Simulation summary

When Fe on C's site in 3C-SiC (F-43m) (neutral, Fe relaxed off the site, like an interstitial beside a vacancy) is calculated with r²SCAN + T-matrix and Boltzmann transport (remark: this method missed its lab check; may not be converged in the phonon mesh), the lattice thermal conductivity at 300 K (1e17 defects/cm³) is 502 W/(m K), the lattice thermal conductivity at 300 K (1e18 defects/cm³) is 481 W/(m K), the lattice thermal conductivity at 300 K (1e19 defects/cm³) is 372 W/(m K) and the lattice thermal conductivity at 300 K (1e20 defects/cm³) is 182 W/(m K).